First-principles data

Q: What does PBEsol give for Co1 Si2 V1 (No. 129)?
A: The mean density of states in a window of roughly ±0.4 eV centred on EF is 0.711 states/eV per atom and the largest normal-mode wavenumber at the simulation cell's Brillouin-zone center is 424.3 cm⁻¹.

Task: estimate the MS2 result for Cd1 Te1 (No. 194).
Answer: mean density of states in a window of roughly ±0.4 eV centred on EF 0.272 states/eV per atom